Computed values

At the ωB97M-V//ωB97X-D3(BJ) level, gaseous MoCl (name: molybdenum monochloride) shows a Mo 5s character of the vertically ionized orbital of 47 %, a Mo 4d character of the vertically ionized orbital of 45 %, a Cl 3p character of the vertically ionized orbital of 5 % and an RMS radius of the orbital vacated by vertical ionization of 1.6 Å.
At the ωB97M-V//ωB97X-D3(BJ) level, gaseous Mo(NtBu) (name: (tert-butylimido)molybdenum) (remark: a ground state's spin is unsure) shows a Mo 5s character of the vertically ionized orbital of 78 %, a Mo 4d character of the vertically ionized orbital of 18 % and an RMS radius of the orbital vacated by vertical ionization of 2.0 Å.
At the ωB97M-V//ωB97X-D3(BJ) level, gaseous Mo(NtBu)F (name: (tert-butylimido)fluoromolybdenum) shows a Mo 5s character of the vertically ionized orbital of 49 %, a Mo 4d character of the vertically ionized orbital of 38 %, a N 2p character of the vertically ionized orbital of 4 %, a fraction of the orbital vacated by vertical ionization not spanned by the occupied free-atom shells of 5 % and an RMS radius of the orbital vacated by vertical ionization of 1.7 Å.